Simulation summary

At the r2SCAN+SOC level, a Sc substitutional on Hf ($\mathrm{Sc_{Hf}}$) (site 2 of 2) in trigonal Hf$_3$Ta$_2$NbC$_6$ [P$\bar{3}$m1] (1 in 9) (remark: doubtful: it includes the strain energy of another functional's geometry) shows a substitution energy of 0.1 eV.

According to DFT (PBEsol), the (0001) rhombohedral Sc$_4$Co$_2$Cu surface [R$\bar{3}$m] (21.1 Å film) has a work function of 2.8 eV.

According to DFT-LDA, monoclinic Bi$_6$O$_3$GeS$_5$ [Cm] (far pair) (remark: doubtful: the moment doesn't fit the electron count, so bands are partly filled on this k-mesh) has a net spin moment of the cell of 1.337 μB and a largest spin moment on one atom of 0.772 μB.

According to vdW-DF2, a neutral missing S atom ($\mathrm{V_{S}}$) (site 8 of 8) in a sheet of HfZr$_2$TiS$_8$ (36-atom cell, from the pure elements) (remark: doubtful: it includes the strain energy of another functional's geometry) has a formation energy of 2.7 eV.

According to PBEsol+D3, monoclinic Ag$_3$I$_2$ClBr$_6$ [C2/m] (remark: doubtful: it includes the strain energy of another functional's geometry) has a formation energy of -0.4 eV/atom.

According to DFT-LDA, the (110) cubic TaW surface [Fd$\bar{3}$m] (9.1 Å film) has a density of states within about 0.2 eV of the Fermi level of 0.863 states/eV per atom.

According to PET-MAD-S 1.6 (machine-learned potential), a Cd substitutional on Ag ($\mathrm{Cd_{Ag}}$) in tetragonal RaAgSF [P4/nmm] (1 in 8) has a substitution energy of 0.9 eV.

At the HSE03 level, tetragonal NbPd$_6$Cu [P4/mmm] shows a density of states within about 0.4 eV of the Fermi level of 0.549 states/eV per atom.